Crystal & Space group & Method & Energy of formation [eV/atom] \\
\hline
ordered HfS$_{1.25}$Se$_{0.5}$Te$_{0.25}$ & Cm & PBE & -1.40 \\